DFT results

a learned potential, on slabs that it relaxed and DFT didn't predicts that orthorhombic ErSi (space group No. 63) has an average surface energy of the equilibrium crystal shape from slabs relaxed with a machine-learned potential rather than DFT of 1.43 J m-2, an area fraction of the dominant facet family in the Wulff shape (MLIP-relaxed slabs, no DFT relaxation) of 54 %, a Wulff shape flatness (MLIP-relaxed slabs, no DFT relaxation) of 1.05, an elongation of the Wulff construction from slabs optimized with a machine learning interatomic potential but not with DFT of 1.11 and a Wulff shape sphericity (MLIP-relaxed slabs, no DFT relaxation) of 0.92.
a learned potential, on slabs that it relaxed and DFT didn't gives trigonal BaLa<sub>8</sub> (space group No. 147) an average surface energy of the equilibrium crystal shape from slabs relaxed with a machine-learned potential rather than DFT of 0.63 J m-2, an area fraction of the dominant facet family in the Wulff shape (MLIP-relaxed slabs, no DFT relaxation) of 47 %, a Wulff shape flatness (MLIP-relaxed slabs, no DFT relaxation) of 2.07, an elongation of the Wulff construction from slabs optimized with a machine learning interatomic potential but not with DFT of 1 and a Wulff shape sphericity (MLIP-relaxed slabs, no DFT relaxation) of 0.85.
a learned potential, on slabs that it relaxed and DFT didn't gives orthorhombic KBa<sub>2</sub>AlO<sub>4</sub> (space group No. 62) an average surface energy of the equilibrium crystal shape from slabs relaxed with a machine-learned potential rather than DFT of 0.62 J m-2, an area fraction of the dominant facet family in the Wulff shape (MLIP-relaxed slabs, no DFT relaxation) of 96 %, a Wulff shape flatness (MLIP-relaxed slabs, no DFT relaxation) of 1.02, an elongation of the Wulff construction from slabs optimized with a machine learning interatomic potential but not with DFT of 1.09 and a Wulff shape sphericity (MLIP-relaxed slabs, no DFT relaxation) of 0.86.
a learned potential, on slabs that it relaxed and DFT didn't gives hexagonal GdSc<sub>3</sub>S<sub>6</sub> (space group No. 176) an average surface energy of the equilibrium crystal shape from slabs relaxed with a machine-learned potential rather than DFT of 0.89 J m-2, an area fraction of the dominant facet family in the Wulff shape (MLIP-relaxed slabs, no DFT relaxation) of 46 %, a Wulff shape flatness (MLIP-relaxed slabs, no DFT relaxation) of 1, an elongation of the Wulff construction from slabs optimized with a machine learning interatomic potential but not with DFT of 1.01 and a Wulff shape sphericity (MLIP-relaxed slabs, no DFT relaxation) of 0.96.
a learned potential, on slabs that it relaxed and DFT didn't predicts that BC8 Sn has an average surface energy of the equilibrium crystal shape from slabs relaxed with a machine-learned potential rather than DFT of 0.64 J m-2, an area fraction of the dominant facet family in the Wulff shape (MLIP-relaxed slabs, no DFT relaxation) of 33 %, a Wulff shape flatness (MLIP-relaxed slabs, no DFT relaxation) of 1, an elongation of the Wulff construction from slabs optimized with a machine learning interatomic potential but not with DFT of 1 and a Wulff shape sphericity (MLIP-relaxed slabs, no DFT relaxation) of 0.98.
a learned potential, on slabs that it relaxed and DFT didn't predicts that GaCdCu2O4 (space group No. 121) (face: (0 0 1)) has an average surface energy of the equilibrium crystal shape from slabs relaxed with a machine-learned potential rather than DFT of 0.81 J m-2, an area fraction of the dominant facet family in the Wulff shape (MLIP-relaxed slabs, no DFT relaxation) of 37 %, a Wulff shape flatness (MLIP-relaxed slabs, no DFT relaxation) of 1.01, an elongation of the Wulff construction from slabs optimized with a machine learning interatomic potential but not with DFT of 1, a Wulff shape sphericity (MLIP-relaxed slabs, no DFT relaxation) of 0.94 and a Wulff area fraction of {001} from slabs relaxed with a machine-learned potential and not with DFT of 16 %.
a learned potential, on slabs that it relaxed and DFT didn't gives tetragonal CoFe<sub>4</sub>Te<sub>4</sub> (space group No. 79) an average surface energy of the equilibrium crystal shape from slabs relaxed with a machine-learned potential rather than DFT of 0.46 J m-2, an area fraction of the dominant facet family in the Wulff shape (MLIP-relaxed slabs, no DFT relaxation) of 36 %, a Wulff shape flatness (MLIP-relaxed slabs, no DFT relaxation) of 1, an elongation of the Wulff construction from slabs optimized with a machine learning interatomic potential but not with DFT of 2.4 and a Wulff shape sphericity (MLIP-relaxed slabs, no DFT relaxation) of 0.81.
a learned potential, on slabs that it relaxed and DFT didn't gives hexagonal Ba<sub>2</sub>Ca<sub>3</sub>Bi<sub>3</sub> (space group No. 193) (face: (0 0 1)) an average surface energy of the equilibrium crystal shape from slabs relaxed with a machine-learned potential rather than DFT of 0.51 J m-2, an area fraction of the dominant facet family in the Wulff shape (MLIP-relaxed slabs, no DFT relaxation) of 54 %, a Wulff shape flatness (MLIP-relaxed slabs, no DFT relaxation) of 1.71, an elongation of the Wulff construction from slabs optimized with a machine learning interatomic potential but not with DFT of 1, a Wulff shape sphericity (MLIP-relaxed slabs, no DFT relaxation) of 0.92 and a Wulff area fraction of {001} from slabs relaxed with a machine-learned potential and not with DFT of 3 %.
a learned potential, on slabs that it relaxed and DFT didn't gives hexagonal KTa<sub>3</sub>InSb<sub>4</sub> (space group No. 191) an average surface energy of the equilibrium crystal shape from slabs relaxed with a machine-learned potential rather than DFT of 0.44 J m-2, an area fraction of the dominant facet family in the Wulff shape (MLIP-relaxed slabs, no DFT relaxation) of 67 %, a Wulff shape flatness (MLIP-relaxed slabs, no DFT relaxation) of 4.74, an elongation of the Wulff construction from slabs optimized with a machine learning interatomic potential but not with DFT of 1 and a Wulff shape sphericity (MLIP-relaxed slabs, no DFT relaxation) of 0.64.
a learned potential, on slabs that it relaxed and DFT didn't predicts that cubic NaZnGa<sub>3</sub>GeTe<sub>4</sub> (space group No. 198) has an average surface energy of the equilibrium crystal shape from slabs relaxed with a machine-learned potential rather than DFT of 0.46 J m-2, an area fraction of the dominant facet family in the Wulff shape (MLIP-relaxed slabs, no DFT relaxation) of 85 %, a Wulff shape flatness (MLIP-relaxed slabs, no DFT relaxation) of 1, an elongation of the Wulff construction from slabs optimized with a machine learning interatomic potential but not with DFT of 1 and a Wulff shape sphericity (MLIP-relaxed slabs, no DFT relaxation) of 0.93.
a learned potential, on slabs that it relaxed and DFT didn't gives orthorhombic YFeO<sub>3</sub> (space group No. 62) an average surface energy of the equilibrium crystal shape from slabs relaxed with a machine-learned potential rather than DFT of 1.58 J m-2, an area fraction of the dominant facet family in the Wulff shape (MLIP-relaxed slabs, no DFT relaxation) of 58 %, a Wulff shape flatness (MLIP-relaxed slabs, no DFT relaxation) of 1.01, an elongation of the Wulff construction from slabs optimized with a machine learning interatomic potential but not with DFT of 1.04 and a Wulff shape sphericity (MLIP-relaxed slabs, no DFT relaxation) of 0.93.
a learned potential, on slabs that it relaxed and DFT didn't gives Ag2NdCa2 (space group No. 127) (face: (0 0 1)) an average surface energy of the equilibrium crystal shape from slabs relaxed with a machine-learned potential rather than DFT of 0.87 J m-2, an area fraction of the dominant facet family in the Wulff shape (MLIP-relaxed slabs, no DFT relaxation) of 22 %, a Wulff shape flatness (MLIP-relaxed slabs, no DFT relaxation) of 1, an elongation of the Wulff construction from slabs optimized with a machine learning interatomic potential but not with DFT of 1.01, a Wulff shape sphericity (MLIP-relaxed slabs, no DFT relaxation) of 0.98 and a Wulff area fraction of {001} from slabs relaxed with a machine-learned potential and not with DFT of 8 %.